DFT results

At the TASK level, O_i near the a-HfO<sub>2</sub>/a-InGa<sub>3</sub>Zn<sub>2</sub>O<sub>8</sub> interface (charge-dependent bonding (+2: 2 Hf + 1 O, -2: 3 Hf), 3.4 Å within a-HfO<sub>2</sub> from interface 2) (remark: one site in one model; the glass itself may hold the carrier; includes a wider rearrangement of the stack; the defect moves or rebonds away from this site; not converged with the cell's size; its depth differs with its charge; the same calculation in HSE06 missed its lab check) shows an E<sub>t</sub> − E<sub>v</sub> (+1/-2), a-InGa<sub>3</sub>Zn<sub>2</sub>O<sub>8</sub> of 0.53 eV.